Simulation summary

At the optPBE-vdW level, HfWNb2C4 in Pmmm shows a calculated energy gap of 0.00 eV.
According to PET-OMat-S (machine-learned potential), BaIr₂Cu in R3m (-3.6% biaxial strain parallel to (0001), zero out-of-plane strain) has an E(ε) − E(0) of 66.58 meV per atom and a direction-averaged in-plane stress σ_ip (positive for tension) of -13.53 GPa.
According to HSE06, Pb₄CdSTe₄ in R3m (strained +1.2% in shear between [112̄0] and [11̄00]) (remark: without LO-TO splitting) has an ω_max(Γ) of 192 cm^-1.
At the HSE06 level, CaZnGa in P6₃/mmc (remark: without LO-TO splitting) shows an ω_max(Γ) of 198 cm^-1.